According to an optimally tuned hybrid (PBE-based, with a spin-orbit correction), chalcopyrite zinc germanium phosphide [I4̄2d] has a min. direct gap minus E_g (optimally tuned hybrid DFT) of 0.11 eV.